First-principles data

[MS0] Mg2Pd3Sn [P-3m1, No. 164] (remark: doubtful: it includes the strain energy of another functional's geometry): formation energy = -0.78 eV per atom
[hybrid DFT (HSE06)] Co3Si [Cmcm] (remark: doubtful: it includes the strain energy of another functional's geometry): formation energy = -0.20 eV per atom
[MACE-MPA-0 (machine-learned potential)] Ti3IrCo2 [P4/mmm, No. 123] (remark: doubtful: it relaxed to a cell whose proportions differ from the given one's by over 8%): formation energy = -0.54 eV per atom
[optB88-vdW] LaFe2C2 [Fddd, No. 70] (remark: doubtful: it includes the strain energy of another functional's geometry): formation energy = -0.31 eV per atom
[SCAN+rVV10] KAuTe2 [P4/mbm] (remark: doubtful: it includes the strain energy of another functional's geometry): formation energy = -0.62 eV per atom
[DFT (r2SCAN)] Hf2IrAl3 [P63/mmc, No. 194]: formation energy = -0.80 eV per atom
[DFT (LDA)] YAuSi [P-62m, No. 189] (remark: doubtful: it includes the strain energy of another functional's geometry): formation energy = -0.89 eV per atom
[DFT (r2SCAN)] Mg4In3Ga2 [C2/m, No. 12]: formation energy = -0.08 eV per atom
[hybrid DFT (HSE06)] Ta2Ge [I4/mcm] (remark: doubtful: it includes the strain energy of another functional's geometry): formation energy = -0.40 eV per atom
[DFT-PBEsol] ordered PbSbO2I0.5Cl0.5 [Amm2, No. 38]: formation energy = -1.26 eV per atom
[SG4] CaCu2GeS4 [I-42m, No. 121] (remark: doubtful: it includes the strain energy of another functional's geometry): formation energy = -0.70 eV per atom
[DFT-PBEsol] CaSn2Te3 [P-3m1, No. 164]: formation energy = -0.71 eV per atom
[SevenNet-l3i5 (machine-learned potential)] gamma-TaNO: formation energy = -1.92 eV per atom
[BLYP] Pt3Pd2Zn4 [P-3m1] (remark: doubtful: it includes the strain energy of another functional's geometry): formation energy = -0.45 eV per atom
[WC] Bi3ScO6 [R-3] (remark: doubtful: it includes the strain energy of another functional's geometry): formation energy = -1.81 eV per atom
[hybrid DFT (HSE06)] ordered FeSi0.75Ge1.25 [C2, No. 5]: formation energy = 0.29 eV per atom